According to RPBE//r2SCAN+rVV10, the reaction B(C2H5)3(g) + NH2* → NH(B(C2H5)2)* + C2H6(g) (exchange with a surface group; the two bonds swap partners) at a surface Ga atom on otherwise H-covered GaN(0001) (H on three top atoms in four, a neighbouring Ga bears H, 1.05 nm² cell) (remark: not checked against measurements; the surface rearranged as it relaxed) has a forward barrier from an intermediate state of 1.60 eV, an ETS relative to separated reactants of 1.40 eV and a reverse barrier from the adsorbed products of 1.44 eV. According to rev-vdW-DF2//r2SCAN+rVV10, the reaction O-InMe2* + H2O → O-InMe(OH)* + CH4 (co-reactant's ligand exchange; following O-H* + InMe3 → O-InMe2* + CH4; the grafted In is bonded to one O and one OH of the surface) on hydroxylated α-Al2O3(0001), with 15.3 bridging OH per nm² (1.37 nm² cell) (remark: r2SCAN+rVV10 missed its lab check on barriers) has an activation energy from the adsorbed state of 0.99 eV, a TS energy relative to isolated reactants of 0.30 eV and a reverse barrier from the adsorbed products of 1.25 eV. At the RPBE//r2SCAN+rVV10 level, the etch step (*Ge)2(*GeH)GeF + HF(g) → (*Ge)2GeF2 + *GeH2 (HF breaking the Ge-Ge dimer bond) on (2×1)-reconstructed Ge(100) surface with each dimer atom capped by a single H (1.28 nm² cell) (remark: r2SCAN+rVV10 missed its lab check on barriers) shows an activation energy from the adsorbed state of 1.38 eV. At the rev-vdW-DF2//r2SCAN+rVV10 level, the reaction Ga-O-H* + TiCl4 → Ga-O-TiCl3* + HCl (next cycle's ligand exchange; following O-H* + GaMe3 → O-GaMe2* + CH4 and then O-GaMe2* + H2O → O-GaMe(OH)* + CH4 and then O-GaMe(OH)* + H2O → O-Ga(OH)2* + CH4; the grafted Ga is bonded to one O and one OH of the surface) on α-cristobalite SiO2(101) with 4.9 single silanols per nm² (1.63 nm² cell) (remark: r2SCAN+rVV10 missed its lab check on barriers; the starting surface has a lower form) shows an activation energy from the adsorbed state of 0.64 eV, a TS energy relative to isolated reactants of -0.30 eV, a reverse barrier from the adsorbed products of 0.32 eV and an effective activation barrier E_eff (maximum height of any state above any preceding state, desorption included) of 0.64 eV. At the RPBE//r2SCAN+rVV10 level, the reaction WF6 → WF5* + F* (dissociative adsorption) on pristine Co(0001) surface (0.84 nm² cell) (remark: r2SCAN+rVV10 missed its lab check on barriers; a higher saddle may lie on the way; the saddle covers only a later part of the step) shows an E_act, measured from the start of the reaction coordinate of -0.03 eV, an ETS relative to separated reactants of 1.48 eV and an overall energy barrier (largest rise from any state to a later one) of 1.50 eV. At the r2SCAN+rVV10 level, the etch step (*NH)(*O)Si(OH)2 + H2O(g) → (*NH)Si(OH)3 + *OH (H2O breaking the Si-O back bond; once the site has reacted with 1 H2O) on a-Si2N2O slab carrying 1.7 NH2, 3.4 OH and 3.4 NH per nm² of surface (at the Si that starts bonded to O at 1.62, O at 1.63, O at 1.66 and N at 1.71 Å, whose 1.66 Å bond breaks, 1.18 nm² cell) (remark: this method missed its lab check on barriers; its edge-sharing tetrahedra may be unusually reactive; one patch of a glass that a learned potential made; one site of one small amorphous model; the surface is metastable, as it has a lower form) shows an activation energy from the adsorbed state of 2.04 eV, a TS energy relative to isolated reactants of 1.29 eV, a reverse activation energy of 1.17 eV and an overall energy barrier (largest rise from any state to a later one) of 2.04 eV. At the r2SCAN+rVV10 level, the etch step Cl(g) → Cl (on the site's own Si), with the surface's Si-Si parted (the first reaction of Cl• near the Si-Si chain bond of (*Si)(*SiH)2SiCl) on Si(110), with one H on each top Si atom (1.25 nm² cell) (remark: this method missed its lab check on barriers; another bond may react more easily; no saddle was found; semilocal DFT tends to lower or remove radicals' barriers) shows a transition-state energy relative to the initial state of the path of 0.00 eV. At the RPBE//r2SCAN+rVV10 level, the reaction O-Sn(iPr)(NMe2)2* + H2O → O-Sn(iPr)(NMe2)(OH)* + HNMe2 (co-reactant's ligand exchange; following O-H* + Sn(iPr)(NMe2)3 → O-Sn(iPr)(NMe2)2* + HNMe2; the grafted Sn is bonded to one O of the surface) on hydroxylated rutile SnO2(110) with 4.7 terminal OH and 4.7 bridging OH per nm² (1.29 nm² cell) (remark: r2SCAN+rVV10 missed its lab check on barriers; a lower path may exist; sensitive to the slab's thickness) shows an activation energy from the adsorbed state of 0.59 eV and an ETS relative to separated reactants of 0.33 eV. At the RPBE//r2SCAN+rVV10 level, the reaction OH* + aniline → NHPh* + H2O (surface group's replacement) on hydroxylated (0001) slab of hexagonal La2O3 bearing 10.0 OH per square nanometer of surface (1.20 nm² cell) (remark: not checked against measurements; a higher saddle may lie on the way; a more strongly bound state lies off this path; the barrier may be largely the molecule's release from another site; the product isn't quite the equation's; the saddle covers only part of the step; the saddle may be that of another motion) shows an activation energy from the adsorbed state of 1.04 eV and a ΔE‡_overall, largest rise from any state to a subsequent one, desorption step included of 1.20 eV. According to HSE06-D3(BJ)//r2SCAN+rVV10, the etch step F2(g) → F (on a further Si and a further Ge) + F (on a further Si), with the surface's Si-Ge parted (the first reaction of F2 near the Si-Ge dimer bond of (*GeF)(*Si)2SiF) on (100) surface of Si0.5Ge0.5 in the 2×1 reconstruction with one F at each end of every dimer (near the site: one Ge that starts bonded to F at 1.75, Si at 2.40, Si at 2.47 and Ge at 2.44 Å, 1.22 nm² cell) (remark: r2SCAN+rVV10 missed its lab check on barriers; another bond may react more easily; one random arrangement of the alloy) has an activation energy from the adsorbed state of 0.14 eV, a TS energy relative to isolated reactants of 0.16 eV, a reverse activation energy of 5.48 eV and an overall energy barrier (largest rise from any state to a later one) of 0.16 eV. According to rev-vdW-DF2//r2SCAN+rVV10, the reaction CH3* + H* → CH4(g) (recombinative desorption) at two bonded surface atoms (In-CH3 and N-H) on otherwise adsorbate-free GaN(10-10) surface (1.32 nm² cell) (remark: r2SCAN+rVV10 missed its lab check on barriers) has an activation energy Ea of 2.56 eV and a reverse barrier from the adsorbed products of 1.05 eV. According to rev-vdW-DF2//r2SCAN+rVV10, the etch step (*N)2(*NH)Si(OCH3) + HF(g) + H2O(g) → (*N)2SiF(OCH3)···*NH2 + H2O(g) (HF adding across the Si-N back bond (to *NH), with H2O as the proton's relay) on β-Si3N4(0001) with 6.0 NH2 and 6.0 NH per nm² (1.50 nm² cell) (remark: r2SCAN+rVV10 missed its lab check on barriers) has an activation energy from the adsorbed state of 1.20 eV and a ΔE_overall (maximum of later-state minus earlier-state energy, incl. desorption) of 1.59 eV. According to rev-vdW-DF2//r2SCAN+rVV10, the ligand transfer F* + B(CH3)3 → CH3* + BF(CH3)2, which hands CH3 to a top Al atom (originally bonded to 5 F) on amorphous AlF3 (1.39 nm² cell) (remark: r2SCAN+rVV10 missed its lab check on barriers; a higher saddle may lie on the way; one site of one small amorphous model) has an activation energy from the adsorbed state of 0.95 eV, a transition state energy with respect to the separated reactants of 0.46 eV, a reverse barrier from the adsorbed products of 0.55 eV and a max_(i<j) (Ej − Ei) along the reaction path, including desorption of 0.95 eV. At the r2SCAN+rVV10 level, the ligand transfer F* + SiCl2(CH3)2 → Cl* + SiFCl(CH3)2, which hands Cl to a top Ga atom (originally bonded to 6 F) on hexacoordinate site on the (01-12) face of GaF3 (2.01 nm² cell) (remark: this method missed its lab check on barriers; a barrierless path may exist; a lower path may exist; the barrier may be largely the molecule's release from another site; the saddle may be that of another motion) shows an activation energy from the adsorbed state of 0.91 eV, a transition state energy with respect to the separated reactants of -0.20 eV, a reverse barrier from the adsorbed products of 1.75 eV and a max_(i<j) (Ej − Ei) along the reaction path, including desorption of 1.27 eV. At the RPBE//r2SCAN+rVV10 level, the reaction AsH3(g) → AsH2* + H* (dissociative adsorption; AsH2 goes to the Ga atom and H to the As atom) at two bonded surface atoms (bare Ga and bare As) on bare GaAs(110) with an in-plane strain of −3.0% (1.27 nm² cell) (remark: r2SCAN+rVV10 missed its lab check on barriers) shows an activation energy from the adsorbed state of 1.11 eV, an ETS relative to separated reactants of 1.10 eV and a reverse activation energy of 0.59 eV. According to ωB97M-V//r2SCAN+rVV10, the ligand transfer F* + SiBr(CH3)3 → Br* + SiF(CH3)3, which hands Br to a top La atom (originally bonded to 9 F) on (0001) surface of LaF3 (1.33 nm² cell) (remark: r2SCAN+rVV10 missed its lab check on barriers) has an activation energy from the adsorbed state of 0.70 eV, a transition state energy with respect to the separated reactants of 0.03 eV and a reverse barrier from the adsorbed products of 0.42 eV.